Q: What does DFT (PBEsol) give for vanadium incorporated on the manganese sublattice in tetragonal rubidium manganese antimonide RbMnSb [No. 129] (-1.5% biaxial strain in the (001) plane (indexed on the ordered cell), 1 in 8)?
A: The substitution energy is 0.51 eV.

Q: What does PET-OMat-S (machine-learned potential) give for tellurium incorporated on the selenium sublattice (next to 1 Hg and 3 Mg) in rhombohedral magnesium mercury selenide MgHgSe2 [No. 160] (1 in every 14 substituted)?
A: The substitution energy is 0.57 eV.

Task: estimate the PBE+D3(BJ) result for bismuth incorporated on the molybdenum sublattice (site 2 of 2) in monoclinic tungsten molybdenum sulfide WMo2S6 [No. 8] (1 in every 6 substituted).
Answer: substitution energy 5.88 eV

Q: What does r2SCAN+rVV10 give for tungsten incorporated on the niobium sublattice (site 1 of 2) in rhombohedral sodium lithium niobium oxide NaLiNb2O6 [No. 146] (1 in every 8 substituted) (remark: doubtful: it includes the strain energy of another functional's geometry)?
A: The substitution energy is 2.45 eV.

Q: What does PW91 give for oxygen incorporated on the fluorine sublattice in rutile-type VF2 (+0.5% biaxial strain in the (001) plane, 1/16 doping) (remark: doubtful: it includes the strain energy of another functional's geometry)?
A: The substitution energy is -0.31 eV.

Q: What does DFT (PBEsol) give for gallium incorporated on the indium sublattice (next to 3 As and 1 Sb) in CuPt-ordered In2AsSb (1 in every 14 substituted)?
A: The substitution energy is 0.09 eV.

Q: What does PET-OMAD-S (machine-learned potential) give for sulfur incorporated on the arsenic sublattice (site 3 of 3) in trigonal Ga2AsSb [No. 156] (1 in every 9 substituted)?
A: The substitution energy is -0.12 eV.

Q: What does PET-MAD-S 1.6 (machine-learned potential) give for bismuth incorporated on the tungsten sublattice (site 1 of 2) in trigonal niobium tungsten molybdenum sulfide NbW2MoS8 [No. 156] (1 in every 6 substituted) (remark: doubtful: it includes the strain energy of another functional's geometry)?
A: The substitution energy is 5.08 eV.